Calculations on As4S7 (P-1) with r2SCAN+D4 yield an E_f of 0.01 eV atom⁻¹.
With r²SCAN, we obtain for ZnAl2TiN4 (P3m1) a calculated band gap of 1.41 eV.
With r2SCAN+D4, we obtain for 1T-TiTe2 a crystallographic density D_x of 6.06 g/cc, an energy above the lowest-energy combination of other phases of -35 meV per atom and a density of states at the Fermi level of 0.41 per eV per atom. When TiTe2 (P-3m1) is measured, the density is 6.26 g/cm³ (CdI2 type, X-ray diffraction).
Calculations on lithium nickel iron oxide (LiNiFeO3) (Imm2) with r2SCAN+U yield a highest magnetic moment on any atom of 3.97 μB, a volume magnetization μ_0M of 0.00 T and a FM stabilisation energy against the most favourable competing order of -104 meV per magnetic atom.
With r²SCAN, we obtain for beryllium indium aluminum sulfide (Be4In3Al5S16) (Pm) an ε_∞ (r2SCAN) of 6.16.
With r2SCAN+D4, we obtain for SbSF (P21) a mean atomic volume of 21.0 Å^3/atom.
With r²SCAN, we obtain for europium iridium boride (EuIr3B) (Fd-3m) a highest magnetic moment on any atom of 6.55 μB, a volume magnetization μ_0M of 0.83 T, an abs((N_↑ − N_↓)/(N_↑ + N_↓)) at E_F of 42 % and a FM stabilisation energy against the most favourable competing order of 20 meV per magnetic atom.
With HSE, we obtain for rubidium silver indium bromide (Rb2AgInBr6) (P21/c) a calculated band gap of 1.97 eV.